Computed values

Within r²SCAN, the point defect H_{i} in tetragonal GdIr2Si2 (No. 139) is found to have a binding energy of one added H atom of -0.65 eV, a volume that one added H atom takes up of 2.4 Å³ and a change of the cell's net moment with one H atom added of 0.03 μB.
Interstitial H in HfGe2 (Cmcm) was studied in r²SCAN (remark: in a cell of 12 atoms), where its binding energy of one added H atom equals -1.19 eV and its volume that one added H atom takes up equals 5.1 Å³.
Within r²SCAN, interstitial H in V2WC3 (Immm) (remark: in a cell of 12 atoms) is found to have a binding energy of one added H atom of -1.47 eV and a volume that one added H atom takes up of 6.4 Å³.
Within r²SCAN, the point defect H_{i} in monoclinic ZrNb2C3 (No. 12) is found to have a binding energy of one added H atom of -1.44 eV, a volume that one added H atom takes up of 3.8 Å³ and a change of the cell's net moment with one H atom added of 0.00 μB.
Interstitial H in Ni6PtGe (Fm-3m) was studied in r²SCAN (remark: in a cell of 8 atoms), where its binding energy of one added H atom equals -0.08 eV and its volume that one added H atom takes up equals 1.4 Å³.
Interstitial H in Lu4Co7Ga (P-3m1) was studied in r²SCAN, where its binding energy of one added H atom equals 0.18 eV, its volume that one added H atom takes up equals 2.9 Å³, its change of the cell's net moment with one H atom added equals -0.23 μB and its net moment lost on adding one H atom equals 0.23 μB.
The point defect H_{i} in rhombohedral Eu4ZrN4 (No. 166) was studied in r²SCAN, where its binding energy of one added H atom equals 0.64 eV, its volume that one added H atom takes up equals -9.2 Å³ and its change of the cell's net moment with one H atom added equals 0.00 μB.
Within r²SCAN, interstitial H in LaNi2In2 (C2/m) (remark: in a cell of 10 atoms) is found to have a binding energy of one added H atom of 0.14 eV and a volume that one added H atom takes up of 3.1 Å³.
Within r²SCAN, the point defect H_{i} in C14 CaMg2 is found to have a binding energy of one added H atom of 0.27 eV, a volume that one added H atom takes up of 0.3 Å³ and a change of the cell's net moment with one H atom added of 0.00 μB.
Interstitial H in MgB12C2 (Imma) was studied in r²SCAN, where its binding energy of one added H atom equals -1.12 eV, its volume that one added H atom takes up equals 9.3 Å³ and its change of the cell's net moment with one H atom added equals 0.99 μB.
Within r²SCAN, the point defect H_{i} in orthorhombic CaPd2As2 (No. 56) is found to have a binding energy of one added H atom of -0.78 eV, a volume that one added H atom takes up of 5.8 Å³ and a change of the cell's net moment with one H atom added of 0.00 μB.
The point defect H_{i} in tetragonal Y5Ni2Sn (No. 140) was studied in r²SCAN (remark: in a cell of 16 atoms), where its binding energy of one added H atom equals 1.18 eV and its volume that one added H atom takes up equals -0.5 Å³.